Simulation summary

* (11-20)-oriented Mg2Cd2HgS5 surface (space group R3m), 8.2 Å thick layer: PBE+D3 (remark: doubtful: it includes the strain energy of another functional's geometry) surface energy 0.66 J/m^2